{"compound": "layered hexagonal phase of GaN with an yttrium cation fraction of 8.33%, constrained to stay flat", "system": "in-plane lattice fixed to that of wurtzite (0001) at +1% biaxial strain, one Ga44Y4N48 special quasirandom structure", "method": "LDA", "remark": "not checked against measurements", "total energy difference with respect to the wurtzite-phase film [meV per formula unit]": 457.3}
{"compound": "layered hexagonal phase of GaN with a scandium cation fraction of 16.7%, constrained to stay flat", "system": "in-plane lattice fixed to that of wurtzite (0001) at -3% biaxial strain, one Ga40Sc8N48 special quasirandom structure", "method": "HSE06 on r2SCAN+rVV10 geometries", "remark": "not checked against measurements", "total energy difference with respect to the wurtzite-phase film [meV per formula unit]": 587.1}
{"compound": "Ca-Si co-doped h-BN-like AlN (8.33% Ca, 8.33% Si of cation sites), constrained to be planar", "system": "in-plane lattice fixed to that of wurtzite (0001) at 0% biaxial strain, one Al40Ca4Si4N48 special quasirandom structure", "method": "PBEsol", "remark": "not checked against measurements", "total energy difference with respect to the wurtzite-phase film [meV per formula unit]": 419.6}
{"compound": "layered hexagonal phase of Al0.75Sc0.25N with an yttrium cation fraction of 8.33%, constrained to stay flat", "system": "in-plane lattice fixed to that of wurtzite (0001) at -2% biaxial strain, one Al32Sc12Y4N48 special quasirandom structure", "method": "PBEsol", "remark": "not checked against measurements", "total energy difference with respect to the wurtzite-phase film [meV per formula unit]": 371.0}
{"compound": "layered hexagonal phase of GaN with a boron cation fraction of 4.17%, constrained to stay flat", "system": "in-plane lattice fixed to that of wurtzite (0001) at -3% biaxial strain, one Ga46B2N48 special quasirandom structure", "method": "r2SCAN+rVV10", "remark": "not checked against measurements", "total energy difference with respect to the wurtzite-phase film [meV per formula unit]": 645.8}
{"compound": "layered hexagonal phase of AlN with an yttrium cation fraction of 16.7%, constrained to stay flat", "system": "in-plane lattice fixed to that of wurtzite (0001) at +1% biaxial strain, one Al40Y8N48 special quasirandom structure", "method": "HSE06 on r2SCAN+rVV10 geometries", "remark": "not checked against measurements", "total energy difference with respect to the wurtzite-phase film [meV per formula unit]": 328.8}
{"compound": "layered hexagonal phase of Al0.67Sc0.33N with a gallium cation fraction of 16.7%, constrained to stay flat", "system": "in-plane lattice fixed to that of wurtzite (0001) at -2% biaxial strain, one Al24Sc16Ga8N48 special quasirandom structure", "method": "LDA", "remark": "not checked against measurements", "total energy difference with respect to the wurtzite-phase film [meV per formula unit]": 373.5}
{"compound": "layered hexagonal phase of AlN with a scandium cation fraction of 33.3%, constrained to stay flat", "system": "in-plane lattice fixed to that of wurtzite (0001) at 0% biaxial strain, one Al32Sc16N48 special quasirandom structure", "method": "LDA", "remark": "not checked against measurements", "total energy difference with respect to the wurtzite-phase film [meV per formula unit]": 176.7}
{"compound": "layered hexagonal (held flat) GaN", "system": "clamped to the wurtzite phase's (0001) plane at -2% biaxial strain", "method": "PBEsol", "remark": "not checked against measurements", "total energy difference with respect to the wurtzite-phase film [meV per formula unit]": 672.4}
{"compound": "layered hexagonal phase of Al0.67Sc0.33N with a lanthanum cation fraction of 16.7%, constrained to stay flat", "system": "in-plane lattice fixed to that of wurtzite (0001) at +1% biaxial strain, one Al24Sc16La8N48 special quasirandom structure", "method": "LDA", "remark": "not checked against measurements", "total energy difference with respect to the wurtzite-phase film [meV per formula unit]": 176.6}
{"compound": "layered hexagonal (held flat) AlN with Zn on 8.33% of the cation sites and Si on 8.33% of the cation sites", "system": "clamped to the wurtzite phase's (0001) plane at +1% biaxial strain, one quasi-random Al40Zn4Si4N48 cell", "method": "HSE06 on r2SCAN+rVV10 geometries", "remark": "not checked against measurements", "total energy difference with respect to the wurtzite-phase film [meV per formula unit]": 382.6}
{"compound": "layered hexagonal phase of GaN with a scandium cation fraction of 33.3%, constrained to stay flat", "system": "in-plane lattice fixed to that of wurtzite (0001) at +1% biaxial strain, one Ga32Sc16N48 special quasirandom structure", "method": "r2SCAN+rVV10", "remark": "not checked against measurements", "total energy difference with respect to the wurtzite-phase film [meV per formula unit]": 265.7}
{"compound": "layered hexagonal phase of AlN with an indium cation fraction of 16.7%, constrained to stay flat", "system": "in-plane lattice fixed to that of wurtzite (0001) at -2% biaxial strain, one Al40In8N48 special quasirandom structure", "method": "r2SCAN", "remark": "not checked against measurements", "total energy difference with respect to the wurtzite-phase film [meV per formula unit]": 655.2}
{"compound": "layered hexagonal (held flat) GaN with La on 8.33% of the cation sites", "system": "clamped to the wurtzite phase's (0001) plane at -1% biaxial strain, one quasi-random Ga44La4N48 cell", "method": "r2SCAN", "remark": "not checked against measurements", "total energy difference with respect to the wurtzite-phase film [meV per formula unit]": 515.0}
{"compound": "layered hexagonal phase of GaN with a boron cation fraction of 16.7%, constrained to stay flat", "system": "in-plane lattice fixed to that of wurtzite (0001) at +3% biaxial strain, one Ga40B8N48 special quasirandom structure", "method": "LDA", "remark": "not checked against measurements", "total energy difference with respect to the wurtzite-phase film [meV per formula unit]": 379.4}
{"compound": "layered hexagonal polymorph of ZnO with its layers kept planar", "system": "film constrained in plane to the (0001) net of the wurtzite phase, equibiaxial strain 0%", "method": "r2SCAN+rVV10", "remark": "not checked against measurements", "total energy difference with respect to the wurtzite-phase film [meV per formula unit]": 251.5}
{"compound": "layered hexagonal phase of AlN with a scandium cation fraction of 25%, constrained to stay flat", "system": "in-plane lattice fixed to that of wurtzite (0001) at +1% biaxial strain, one Al36Sc12N48 special quasirandom structure", "method": "LDA", "remark": "not checked against measurements", "total energy difference with respect to the wurtzite-phase film [meV per formula unit]": 170.3}
{"compound": "layered hexagonal phase of AlN with a gadolinium cation fraction of 33.3%, constrained to stay flat", "system": "in-plane lattice fixed to that of wurtzite (0001) at +2% biaxial strain, one Al32Gd16N48 special quasirandom structure", "method": "PBEsol", "remark": "not checked against measurements", "total energy difference with respect to the wurtzite-phase film [meV per formula unit]": 245.3}
{"compound": "layered hexagonal phase of GaN with a lanthanum cation fraction of 33.3%, constrained to stay flat", "system": "in-plane lattice fixed to that of wurtzite (0001) at +2% biaxial strain, one Ga32La16N48 special quasirandom structure", "method": "r2SCAN+rVV10", "remark": "not checked against measurements", "total energy difference with respect to the wurtzite-phase film [meV per formula unit]": 295.5}
{"compound": "layered hexagonal phase of GaN with a gadolinium cation fraction of 8.33%, constrained to stay flat", "system": "in-plane lattice fixed to that of wurtzite (0001) at -1% biaxial strain, one Ga44Gd4N48 special quasirandom structure", "method": "LDA", "remark": "not checked against measurements", "total energy difference with respect to the wurtzite-phase film [meV per formula unit]": 557.9}
{"compound": "layered hexagonal phase of Al0.75Sc0.25N with a lanthanum cation fraction of 16.7%, constrained to stay flat", "system": "in-plane lattice fixed to that of wurtzite (0001) at +3% biaxial strain, one Al28Sc12La8N48 special quasirandom structure", "method": "r2SCAN+rVV10", "remark": "not checked against measurements", "total energy difference with respect to the wurtzite-phase film [meV per formula unit]": 183.5}
{"compound": "layered hexagonal phase of GaN with an yttrium cation fraction of 16.7%, constrained to stay flat", "system": "in-plane lattice fixed to that of wurtzite (0001) at 0% biaxial strain, one Ga40Y8N48 special quasirandom structure", "method": "PBEsol", "remark": "not checked against measurements", "total energy difference with respect to the wurtzite-phase film [meV per formula unit]": 420.2}
{"compound": "layered hexagonal (held flat) Al0.67Sc0.33N with Y on 8.33% of the cation sites", "system": "clamped to the wurtzite phase's (0001) plane at +1% biaxial strain, one quasi-random Al28Sc16Y4N48 cell", "method": "r2SCAN", "remark": "not checked against measurements", "total energy difference with respect to the wurtzite-phase film [meV per formula unit]": 177.4}
{"compound": "layered hexagonal phase of Al0.67Sc0.33N with a boron cation fraction of 8.33%, constrained to stay flat", "system": "in-plane lattice fixed to that of wurtzite (0001) at -3% biaxial strain, one Al28Sc16B4N48 special quasirandom structure", "method": "PBEsol", "remark": "not checked against measurements", "total energy difference with respect to the wurtzite-phase film [meV per formula unit]": 281.2}